Computed values

ilmenite-type NaMnCl3, (10-11) surface plane by r2SCAN+U+rVV10 → surface formation energy 0.40 J/m2
ordered Mg0.25Cd0.75S (Pmn2_1), (110) surface plane by r2SCAN+rVV10 → surface formation energy 0.57 J/m2
YMoN3 (Pna21), (111) surface by r2SCAN+rVV10 (remark: may be polar) → surface formation energy 1.77 J/m2
K2Zn6O7 (P4_2/mnm), (101) surface plane by r2SCAN meta-GGA → surface formation energy 0.93 J/m2
Y2Ge (P-62m), (21-30) surface plane by r2SCAN meta-GGA → surface formation energy 1.17 J/m2
GaSiO3 (I4_1/a), (100) surface plane by r2SCAN meta-GGA → surface formation energy 0.90 J/m2
Mg2CdZn2Se5 (Cmc2_1), (110) surface plane by r2SCAN+rVV10 → surface formation energy 0.50 J/m2
K2AlF5 (P4/mmm), (211) surface by r2SCAN+rVV10 → surface formation energy 0.46 J/m2
LiNd2S3 (Immm), (011) surface plane by r2SCAN meta-GGA → surface formation energy 0.62 J/m2
YAgF4 (P4/mmm), (101) surface by r2SCAN meta-GGA → surface formation energy 0.44 J/m2
Cu3MgV4O14 (P1), (-112) surface plane by r2SCAN+U → surface formation energy 0.56 J/m2
Sc5Si3 (P6_3/mcm), (11-22) surface plane by r2SCAN meta-GGA → surface formation energy 1.50 J/m2
γ-In2Se3 (P6_1), (10-11) surface plane by r2SCAN+rVV10 → surface formation energy 0.47 J/m2
ScW2 (Fd-3m), (110) surface plane by r2SCAN meta-GGA → surface formation energy 2.61 J/m2
LaNi4As2 (P42/mnm), (221) surface by r2SCAN meta-GGA → surface formation energy 1.13 J/m2
ScCu3Al2 (P6_3/mmc), (11-21) surface plane by r2SCAN meta-GGA → surface formation energy 1.65 J/m2
LiGeSbTe3 (P3m1), (11-20) surface plane by r2SCAN meta-GGA → surface formation energy 0.32 J/m2
Ba3Ga3TaSi2O14 (P321), (11-20) surface by r2SCAN meta-GGA (remark: may be polar) → surface formation energy 1.38 J/m2
LaCoNiAs2 (P4/nmm), (201) surface, no spin by r2SCAN meta-GGA → surface formation energy 1.16 J/m2
Mg5Pd10Si16 (F-43m), (100) surface plane by r2SCAN meta-GGA → surface formation energy 1.24 J/m2
Ca2Ag5 (Ibam), (120) surface plane by r2SCAN meta-GGA → surface formation energy 0.75 J/m2
PbLa2S4 (I-42d), (100) surface plane by r2SCAN+rVV10 (remark: may be polar) → surface formation energy 0.92 J/m2
Ba2Si (Pnma), (011) surface by r2SCAN meta-GGA → surface formation energy 0.50 J/m2
Pd8Ge2Si (C2/m), (201) surface plane by r2SCAN meta-GGA → surface formation energy 1.39 J/m2
ZrTaOs (Imma), (100) surface plane by r2SCAN meta-GGA → surface formation energy 2.75 J/m2
Sc3Mg2Zr (P4/mmm), (110) surface plane by r2SCAN meta-GGA → surface formation energy 1.24 J/m2
chalcopyrite BeSiAs2, (101) surface plane by r2SCAN meta-GGA → surface formation energy 1.07 J/m2
Fe3InSi2 (P6/mmm), (21-30) surface by r2SCAN meta-GGA → surface formation energy 1.66 J/m2
tetragonal Sr2NiMoO6, (112) surface plane by r2SCAN meta-GGA → surface formation energy 1.18 J/m2
double perovskite Ba2LuOsO6, (210) surface plane by r2SCAN meta-GGA → surface formation energy 1.48 J/m2
ordered Mg0.5Zn0.5O (Pna2_1), (120) surface plane by r2SCAN meta-GGA → surface formation energy 1.30 J/m2
BaPd2InSn (P4/nmm), (104) surface plane by r2SCAN meta-GGA → surface formation energy 0.77 J/m2